Compound  Space group  Functional  Remark  Result
LaAgCdAs2  #156  DFT-r2SCAN  -  cell volume per atom 24.3 Å3/atom
C15H18O2  #2  r²SCAN+rVV10  -  electron effective mass m* 3.30 m_e
MnPt5  #123  DFT-r2SCAN  metallic, and in good metals electrons carry most of the heat  Pugh's ratio B/G 3.33; longitudinal sound velocity vL 4.18 km/s; S-wave velocity VS 1.93 km/s; Debye sound velocity vD 2.18 km/s; characteristic Debye temperature Θ 263 K; minimum lattice thermal conductivity 0.73 W m-1 K-1
Sc5Pd2As  #140  DFT-r2SCAN  -  CIELAB lightness 72; CIELAB a* 7; CIELAB b* 10; chroma C* 12